evGW0@PBEsol run on MgCdSTe in R3m finished: calculated band-gap energy = 1.75 eV
HSE run on tetragonal lead titanate in P4mm, +1.5% shear deformation between [110] and [001] finished: calculated band-gap energy = 3.21 eV
r2SCAN0 run on ScPdP in F-43m finished: calculated band-gap energy = 1.62 eV
DD-RSH-CAM run on Ga2SiS in I-42d (remark: doubtful: the step to a band edge, which was taken from another method's bands, may not hold here) finished: calculated band-gap energy = 2.06 eV